BaZrRhAl (space group F-43m) was studied in r2SCAN, where its calculated electronic band gap equals 0.00 eV.
Within PBEsol, NbVMn2 (space group No. 225) is found to have a calculated electronic band gap of 0.00 eV.